compound & space group & case & functional & remark & ΔEf [eV] \\
\hline
Ti5Ru8Al3 & P2/m & neutral Ru-on-Al antisite (site 1 of 2), 32-atom cell, from the pure elements & PBEsol & - & 2.3 \\
ditantalum pentoxide & Cmmm & neutral interstitial potassium atom (K_i), supercell size: 28 atoms, reference: pure elements & PET-OMAD-S (machine-learned potential) & - & -1.8 \\
GaIn5P2As4 & P3m1 & neutral antisite indium on the phosphorus sublattice (In_P) (next to 4 In), supercell size: 36 atoms, reference: pure elements & r2SCAN & doubtful & 2.5 \\
Y2La9Ca & P4/mmm & neutral antisite calcium on the lanthanum sublattice (Ca_La) (site 1 of 4), supercell size: 24 atoms, reference: pure elements & PBEsol & - & 0.0 \\
V3Rh5 & Amm2 & neutral V-on-Rh antisite (site 3 of 3), 32-atom cell, Rh-rich & r2SCAN & - & 1.9 \\
La2GeS5 & Pbam & neutral Li interstitial, 32-atom cell, from the pure elements & HSE06 & doubtful: it includes the strain energy of another functional's geometry & -2.1 \\
Cd3MgO4 & Cmmm & neutral cadmium vacancy (V_Cd) (site 1 of 2), supercell size: 32 atoms, reference: pure elements & PBEsol & - & 3.1 \\
AgAu2Mg2 & P4/mbm & neutral antisite gold on the magnesium sublattice (Au_Mg), supercell size: 30 atoms, reference: pure elements & PET-OMat-S (machine-learned potential) & - & 1.0 \\
HgK2Cs2As2 & R-3m & neutral potassium vacancy (V_K), supercell size: 28 atoms, reference: pure elements & PBEsol & doubtful & 1.6 \\
RbK2I3 & P-3m1 & neutral Rb-on-K antisite, 24-atom cell, from the pure elements & r2SCAN & - & 0.0 \\
Ga6AgLa & P4/mmm & neutral silver vacancy (V_Ag), supercell size: 32 atoms, reference: pure elements & PET-MAD-S 1.6 (machine-learned potential) & - & 0.1 \\
AgPdPtMg & Pmmm & neutral antisite platinum on the silver sublattice (Pt_Ag), supercell size: 32 atoms, reference: pure elements & PBEsol & - & -0.2 \\
La8SiSb5 & I-4 & neutral antisite silicon on the antimony sublattice (Si_Sb) (site 1 of 2), supercell size: 28 atoms, reference: pure elements & r2SCAN & - & 1.4 \\
Sb4SeTe5 & - & neutral antimony vacancy (V_Sb) (next to 2 Se and 4 Te) in a sheet, supercell size: 20 atoms, reference: pure elements & PET-OMAD-S (machine-learned potential) & - & 1.3 \\
In4AuPd5 & P4/mmm & neutral gold vacancy (V_Au), supercell size: 40 atoms, reference: pure elements & N12 & doubtful: it includes the strain energy of another functional's geometry & 1.3 \\
AlGa4In3Sb8 & Cm & neutral gallium vacancy (V_Ga) (site 4 of 4), supercell size: 48 atoms, reference: pure elements & r2SCAN & - & 2.6 \\
KAg3CdC6N6 & P312 & neutral Cd interstitial, 34-atom cell, from the pure elements & HSE06 & - & 1.3 \\
Zn4S2SeTe & P-4m2 & neutral Se-on-Te antisite, 32-atom cell, from the pure elements & PBEsol & - & -0.7 \\
PdCuAl2 & P4/mmm & neutral Cu vacancy, 32-atom cell, from the pure elements & r2SCAN & - & 0.5 \\
Ru4FeAl5 & P4/mmm & neutral Ru-on-Al antisite (site 1 of 3), 40-atom cell, from the pure elements & r2SCAN & doubtful & 1.9 \\
Mo3WS4Se2Te2 & P3m1 & neutral molybdenum vacancy (V_Mo) (next to 6 Te), supercell size: 36 atoms, reference: pure elements & LAK & doubtful: it includes the strain energy of another functional's geometry & 2.3 \\
Rh2LaB2N & I4/mmm & neutral antisite boron on the rhodium sublattice (B_Rh), supercell size: 30 atoms, reference: pure elements & PBEsol & - & 3.2 \\
Sc8N5 & R-3m & neutral scandium interstitial (Sc_i), in the scandium-rich limit, using a cell of 52 atoms & r²SCAN+rVV10 & - & 4.8 \\
Mo2TiZrSi4 & Pmm2 & neutral interstitial oxygen atom (O_i), supercell size: 32 atoms, reference: pure elements & r2SCAN & - & -3.8 \\